{"compound": "MgCu2O3", "space_group": "No. 59", "system": "(100) slab, 4.1 Å thick film", "method": "PW91", "remark": "doubtful", "magnetic moment [μB per atom]": 0.27}
{"compound": "SnSSe", "space_group": "P3m1", "system": "sheet, 4 layers", "method": "PBE+D3", "cleavage energy Ecl [J/m^2]": 0.28}